DFT results

RPBE//r2SCAN+rVV10 run on otherwise H-terminated Si(110), reaction C2H2(g) → C2H2* (addition to dangling bonds; one C atom bonds to each site) at two top atoms that surface each other across a trough (bare Si and bare Si), 1.25 nm² surface cell (remark: r2SCAN+rVV10 missed its lab check on barriers; its electronic state is in doubt) finished: energy barrier measured from the adsorbed state = 0.13 eV, ΔE‡_overall, largest rise from any state to a subsequent one = 0.21 eV
r2SCAN+rVV10 run on OH-terminated α-cristobalite SiO2(101), 4.9 single SiOH/nm², reaction O-MoOCl3* + H2O → O-MoCl3(OH)2* (addition across a double bond; following O-H* + MoOCl4 → O-MoOCl3* + HCl; the grafted Mo is bonded to one O of the surface), 1.63 nm² surface cell (remark: not checked against measurements; a higher saddle may lie on the way) finished: energy barrier measured from the adsorbed state = 1.69 eV, apparent barrier referenced to separated reactants = 0.73 eV, activation energy for the back reaction = 0.57 eV